First-principles data

transition-state theory with Eckart tunneling on PW6B95-D3(BJ)//ωB97X-D3(BJ) run on gas-phase reaction CH3CH2SH + cyclo[OSiH2OSiH2OSiH2] → CH3CH2SSiH2OSiH2OSiH2OH, second reactant: a molecular model of a siloxane ring of three Si; surface modeled: silica (remark: not checked against measurements) finished: log10(k∞/cm³ molecule⁻¹ s⁻¹) at 100 °C = -33.1, log10(k∞/cm³ molecule⁻¹ s⁻¹) at 200 °C = -29.2, log10(k∞/cm³ molecule⁻¹ s⁻¹) at 300 °C = -26.7, log10(k∞/cm³ molecule⁻¹ s⁻¹) at 400 °C = -24.9
transition-state theory with Eckart tunneling on PW6B95-D3(BJ)//ωB97X-D3(BJ) run on gas-phase reaction MoH2Cp2 + HOSiH2OSiH2OH → MoH(OSiH2OSiH2OH)Cp2 + H2, path: proton relay through the neighboring OH; second reactant: a molecular model of a pair of neighbouring silanols; surface modeled: silica (remark: not checked against measurements; the direct proton transfer may be lower) finished: log10(k∞/cm³ molecule⁻¹ s⁻¹) at 100 °C = -36.7, log10(k∞/cm³ molecule⁻¹ s⁻¹) at 200 °C = -32.4, log10(k∞/cm³ molecule⁻¹ s⁻¹) at 300 °C = -29.6, log10(k∞/cm³ molecule⁻¹ s⁻¹) at 400 °C = -27.5
transition-state theory with Eckart tunneling on CCSD(T)//ωB97X-D3(BJ) run on Al(CH3)2Cl + N2H4 → Al(NH2NH)(CH3)Cl + CH4 (gas-phase protonolysis) (remark: the same calculation in ωB97M-V missed its lab check on rates) finished: log10(k∞/cm³ molecule⁻¹ s⁻¹) at 100 °C = -17.2, log10(k∞/cm³ molecule⁻¹ s⁻¹) at 200 °C = -16.7, log10(k∞/cm³ molecule⁻¹ s⁻¹) at 300 °C = -16.3, log10(k∞/cm³ molecule⁻¹ s⁻¹) at 400 °C = -15.9
transition-state theory with Eckart tunneling on PBE0-D3(BJ)//ωB97X-D3(BJ) run on gas-phase reaction Si(CH3)3(NHSi(CH3)3) + cyclo[NHSiH2NHSiH2] → Si(CH3)3(NHSiH2NHSiH2NHSi(CH3)3), second reactant: a molecular model of a silazane ring of two Si; surface modeled: silicon nitride (remark: not checked against measurements; a structure keeps a stray imaginary mode) finished: log10(k∞/cm³ molecule⁻¹ s⁻¹) at 100 °C = -27.7, log10(k∞/cm³ molecule⁻¹ s⁻¹) at 200 °C = -25.6, log10(k∞/cm³ molecule⁻¹ s⁻¹) at 300 °C = -24.1, log10(k∞/cm³ molecule⁻¹ s⁻¹) at 400 °C = -23.1
transition-state theory with Eckart tunneling on PW6B95-D3(BJ)//ωB97X-D3(BJ) run on protonolysis reaction Rh(CH2CHCH2)3 + (CH3)2NNH2 → Rh(CH3N(CH3)NH)(CH2CHCH2)2 + CH3CHCH2 in the gas phase (remark: the same calculation in ωB97M-V missed its lab check on rates) finished: log10(k∞/cm³ molecule⁻¹ s⁻¹) at 100 °C = -26.5, log10(k∞/cm³ molecule⁻¹ s⁻¹) at 200 °C = -24.4, log10(k∞/cm³ molecule⁻¹ s⁻¹) at 300 °C = -23.1, log10(k∞/cm³ molecule⁻¹ s⁻¹) at 400 °C = -22.1
transition-state theory with Eckart tunneling on PW6B95-D3(BJ)//ωB97X-D3(BJ) run on the gas-phase ligand exchange SiH(CH3)3 + Al(CH3)3 → Si(CH3)4 + AlH(CH3)2 (remark: not checked against measurements) finished: log10(k∞/cm³ molecule⁻¹ s⁻¹) at 100 °C = -27.7, log10(k∞/cm³ molecule⁻¹ s⁻¹) at 200 °C = -25.1, log10(k∞/cm³ molecule⁻¹ s⁻¹) at 300 °C = -23.3, log10(k∞/cm³ molecule⁻¹ s⁻¹) at 400 °C = -22.0
transition-state theory with Eckart tunneling on PBE0-D3(BJ)//ωB97X-D3(BJ) run on TiF4 + SiH(CH3)3 → TiHF3 + SiF(CH3)3 (gas-phase ligand exchange) (remark: not checked against measurements) finished: log10(k∞/cm³ molecule⁻¹ s⁻¹) at 100 °C = -26.5, log10(k∞/cm³ molecule⁻¹ s⁻¹) at 200 °C = -23.9, log10(k∞/cm³ molecule⁻¹ s⁻¹) at 300 °C = -22.1, log10(k∞/cm³ molecule⁻¹ s⁻¹) at 400 °C = -20.9
transition-state theory with Eckart tunneling on ωB97M-V//ωB97X-D3(BJ) run on gas-phase reaction C6H5NH2 + Si(CH3)(OSiH3)3 → CH4 + Si(OSiH3)3(NHC6H5), second reactant: a molecular model of a methyl; surface modeled: a low-k organosilicate (remark: not checked against measurements) finished: log10(k∞/cm³ molecule⁻¹ s⁻¹) at 100 °C = -44.3, log10(k∞/cm³ molecule⁻¹ s⁻¹) at 200 °C = -38.7, log10(k∞/cm³ molecule⁻¹ s⁻¹) at 300 °C = -34.9, log10(k∞/cm³ molecule⁻¹ s⁻¹) at 400 °C = -32.1
transition-state theory with Eckart tunneling on CCSD(T)//ωB97X-D3(BJ) run on silyl-transfer reaction TiF4 + SiHCl3 → Ti(SiCl3)F3 + HF in the gas phase (remark: not checked against measurements; its basis overbinds saddles with such heavy atoms, so the barrier is probably too low) finished: log10(k∞/cm³ molecule⁻¹ s⁻¹) at 100 °C = -45.0, log10(k∞/cm³ molecule⁻¹ s⁻¹) at 200 °C = -38.5, log10(k∞/cm³ molecule⁻¹ s⁻¹) at 300 °C = -34.2, log10(k∞/cm³ molecule⁻¹ s⁻¹) at 400 °C = -31.2
transition-state theory with Eckart tunneling on PW6B95-D3(BJ)//ωB97X-D3(BJ) run on silyl-transfer reaction GeCl4 + Si2H6 → GeCl3SiH3 + SiH3Cl in the gas phase (remark: not checked against measurements) finished: log10(k∞/cm³ molecule⁻¹ s⁻¹) at 100 °C = -42.7, log10(k∞/cm³ molecule⁻¹ s⁻¹) at 200 °C = -36.7, log10(k∞/cm³ molecule⁻¹ s⁻¹) at 300 °C = -32.7, log10(k∞/cm³ molecule⁻¹ s⁻¹) at 400 °C = -29.8
transition-state theory with Eckart tunneling on CCSD(T)//ωB97X-D3(BJ) run on AlCl3 + SiH(CH3)3 → AlHCl2 + SiCl(CH3)3 (gas-phase ligand exchange) (remark: not checked against measurements) finished: log10(k∞/cm³ molecule⁻¹ s⁻¹) at 100 °C = -21.5, log10(k∞/cm³ molecule⁻¹ s⁻¹) at 200 °C = -20.0, log10(k∞/cm³ molecule⁻¹ s⁻¹) at 300 °C = -19.0, log10(k∞/cm³ molecule⁻¹ s⁻¹) at 400 °C = -18.3
transition-state theory with Eckart tunneling on r2SCAN-D4//ωB97X-D3(BJ) run on gas-phase ligand exchange NbH3Cp2 + SiH3N(CH3)2 → NbH2(N(CH3)2)Cp2 + SiH4 (remark: not checked against measurements) finished: log10(k∞/cm³ molecule⁻¹ s⁻¹) at 100 °C = -37.7, log10(k∞/cm³ molecule⁻¹ s⁻¹) at 200 °C = -33.2, log10(k∞/cm³ molecule⁻¹ s⁻¹) at 300 °C = -30.3, log10(k∞/cm³ molecule⁻¹ s⁻¹) at 400 °C = -28.2
transition-state theory with Eckart tunneling on PBE0-D3(BJ)//ωB97X-D3(BJ) run on silyl-transfer reaction ZrCl4 + Si2H6 → Zr(SiH3)Cl3 + SiH3Cl in the gas phase (remark: not checked against measurements) finished: log10(k∞/cm³ molecule⁻¹ s⁻¹) at 100 °C = -33.6, log10(k∞/cm³ molecule⁻¹ s⁻¹) at 200 °C = -29.5, log10(k∞/cm³ molecule⁻¹ s⁻¹) at 300 °C = -26.8, log10(k∞/cm³ molecule⁻¹ s⁻¹) at 400 °C = -24.9
transition-state theory with Eckart tunneling on r2SCAN-D4//ωB97X-D3(BJ) run on MoF6 + Si2H6 → MoHF5 + SiH3SiH2F (gas-phase ligand exchange) (remark: not checked against measurements) finished: log10(k∞/cm³ molecule⁻¹ s⁻¹) at 100 °C = -26.6, log10(k∞/cm³ molecule⁻¹ s⁻¹) at 200 °C = -24.0, log10(k∞/cm³ molecule⁻¹ s⁻¹) at 300 °C = -22.2, log10(k∞/cm³ molecule⁻¹ s⁻¹) at 400 °C = -20.9
transition-state theory with Eckart tunneling on CCSD(T)//ωB97X-D3(BJ) run on H + SiH(CH3)3 → H2 + SiH(CH2)(CH3)2 (abstraction, gas phase) (remark: this method's rates of abstraction were about tenfold off measurements) finished: log10(k∞/cm³ molecule⁻¹ s⁻¹) at 100 °C = -15.6, log10(k∞/cm³ molecule⁻¹ s⁻¹) at 200 °C = -14.6, log10(k∞/cm³ molecule⁻¹ s⁻¹) at 300 °C = -13.9, log10(k∞/cm³ molecule⁻¹ s⁻¹) at 400 °C = -13.3
transition-state theory with Eckart tunneling on PBE0-D3(BJ)//ωB97X-D3(BJ) run on bimolecular oxidative-addition reaction between Ru(CH2CHCHCH2)(CO)2(g) and SiH4(g) producing RuH(CH2CHCHCH2)(SiH3)(CO)2(g) (remark: the same calculation in ωB97M-V missed its lab check on rates; in ωB97M-V at 300 °C it's limited by collisions, so only an upper bound; a far lower saddle may exist; overstated, as the saddle lies below the reactants; may be far slower at low pressure) finished: log10(k∞/cm³ molecule⁻¹ s⁻¹) at 100 °C = -9.4, log10(k∞/cm³ molecule⁻¹ s⁻¹) at 200 °C = -9.3, log10(k∞/cm³ molecule⁻¹ s⁻¹) at 300 °C = -9.3, log10(k∞/cm³ molecule⁻¹ s⁻¹) at 400 °C = -9.3
transition-state theory with Eckart tunneling on PW6B95-D3(BJ)//ωB97X-D3(BJ) run on gas-phase reaction Si(OCH3)3(CH2CH2CH3) + SiH3OH → Si(OCH3)2(OSiH3)(CH2CH2CH3) + CH3OH, second reactant: a molecular model of a lone silanol, in its smallest model; surface modeled: silica (remark: not checked against measurements) finished: log10(k∞/cm³ molecule⁻¹ s⁻¹) at 100 °C = -26.9, log10(k∞/cm³ molecule⁻¹ s⁻¹) at 200 °C = -24.6, log10(k∞/cm³ molecule⁻¹ s⁻¹) at 300 °C = -23.1, log10(k∞/cm³ molecule⁻¹ s⁻¹) at 400 °C = -22.0
transition-state theory with Eckart tunneling on PBE0-D3(BJ)//ωB97X-D3(BJ) run on gas-phase ligand exchange Pt(MeCp)(CH3)3 + AlH(CH3)2 → PtH(MeCp)(CH3)2 + Al(CH3)3 (remark: not checked against measurements) finished: log10(k∞/cm³ molecule⁻¹ s⁻¹) at 100 °C = -20.6, log10(k∞/cm³ molecule⁻¹ s⁻¹) at 200 °C = -19.7, log10(k∞/cm³ molecule⁻¹ s⁻¹) at 300 °C = -19.1, log10(k∞/cm³ molecule⁻¹ s⁻¹) at 400 °C = -18.6
transition-state theory with Eckart tunneling on r2SCAN-D4//ωB97X-D3(BJ) (ωB97X-V for some structures) run on gas-phase reaction MoO2Br2 + Si(CH3)(OSiH3)3 → MoO(OSi(OSiH3)3)(CH3)Br2, second reactant: a molecular model of a methyl; surface modeled: a low-k organosilicate (remark: not checked against measurements; another of the model's groups binds in the highest saddle, which may lie too low) finished: log10(k∞/cm³ molecule⁻¹ s⁻¹) at 100 °C = -35.6, log10(k∞/cm³ molecule⁻¹ s⁻¹) at 200 °C = -31.7, log10(k∞/cm³ molecule⁻¹ s⁻¹) at 300 °C = -29.1, log10(k∞/cm³ molecule⁻¹ s⁻¹) at 400 °C = -27.3
transition-state theory with Eckart tunneling on PW6B95-D3(BJ)//ωB97X-D3(BJ) run on gas-phase reaction Mo(cyclo[CH2CHCHCHCHCHCH])(CO)2 + HOSiH2OSiH2OH → MoH(cyclo[CH2CHCHCHCHCHCH])(OSiH2OSiH2OH)(CO)2, second reactant: a molecular model of a pair of neighbouring silanols; surface modeled: silica (remark: not checked against measurements; a proton relay through the neighboring OH wasn't searched, and can be far lower; overstated, as the saddle lies below the reactants) finished: log10(k∞/cm³ molecule⁻¹ s⁻¹) at 100 °C = -16.0, log10(k∞/cm³ molecule⁻¹ s⁻¹) at 200 °C = -16.2, log10(k∞/cm³ molecule⁻¹ s⁻¹) at 300 °C = -16.3, log10(k∞/cm³ molecule⁻¹ s⁻¹) at 400 °C = -16.3
transition-state theory with Eckart tunneling on r2SCAN-D4//ωB97X-D3(BJ) run on gas-phase reaction Mo(CO)5 + HOSiH2OSiH2OH → MoH(OSiH2OSiH2OH)(CO)5, second reactant: a molecular model of a pair of neighbouring silanols; surface modeled: silica (remark: not checked against measurements; a proton relay through the neighboring OH wasn't searched, and can be far lower) finished: log10(k∞/cm³ molecule⁻¹ s⁻¹) at 100 °C = -24.0, log10(k∞/cm³ molecule⁻¹ s⁻¹) at 200 °C = -22.3, log10(k∞/cm³ molecule⁻¹ s⁻¹) at 300 °C = -21.1, log10(k∞/cm³ molecule⁻¹ s⁻¹) at 400 °C = -20.2
transition-state theory with Eckart tunneling on CCSD(T)//ωB97X-D3(BJ) run on the gas-phase abstraction CuCl + SiCl3 → Cu + SiCl4 (remark: not checked against measurements; in ωB97M-V at 300 °C it's limited by collisions, so only an upper bound; overstated, as the saddle lies below the reactants; its basis overbinds saddles with such heavy atoms, so the barrier is probably too low) finished: log10(k∞/cm³ molecule⁻¹ s⁻¹) at 100 °C = -9.5, log10(k∞/cm³ molecule⁻¹ s⁻¹) at 200 °C = -9.5, log10(k∞/cm³ molecule⁻¹ s⁻¹) at 300 °C = -9.6, log10(k∞/cm³ molecule⁻¹ s⁻¹) at 400 °C = -9.9
transition-state theory with Eckart tunneling on PBE0-D3(BJ)//ωB97X-D3(BJ) run on gas-phase abstraction from TiBr4 by CH3 to form TiBr3 and CH3Br (remark: not checked against measurements) finished: log10(k∞/cm³ molecule⁻¹ s⁻¹) at 100 °C = -14.2, log10(k∞/cm³ molecule⁻¹ s⁻¹) at 200 °C = -13.7, log10(k∞/cm³ molecule⁻¹ s⁻¹) at 300 °C = -13.3, log10(k∞/cm³ molecule⁻¹ s⁻¹) at 400 °C = -13.1
transition-state theory with Eckart tunneling on ωB97M-V//ωB97X-D3(BJ) run on the gas-phase ligand exchange WCl6 + Si2H6 → WHCl5 + SiH3SiH2Cl (remark: not checked against measurements; part of the path wasn't followed, so the barrier may be higher) finished: log10(k∞/cm³ molecule⁻¹ s⁻¹) at 100 °C = -24.8, log10(k∞/cm³ molecule⁻¹ s⁻¹) at 200 °C = -22.5, log10(k∞/cm³ molecule⁻¹ s⁻¹) at 300 °C = -20.9, log10(k∞/cm³ molecule⁻¹ s⁻¹) at 400 °C = -19.8